{"compound": "oxidative addition reaction Ni(PF₃)₃ + HCl → NiHCl(PF₃)₃ in the gas phase", "method": "ωB97X-D3(BJ)", "Hirshfeld stockholder charge of the first reactant's nickel atom [e]": -0.19, "separation between the Cl and H atoms of the second reactant's reacting bond [angstrom]": 1.28, "Mayer bond order (MBO) of the reactive Cl–H bond in the second reactant": 0.99, "Hirshfeld charge of the chlorine atom in the second reactant [e]": -0.13}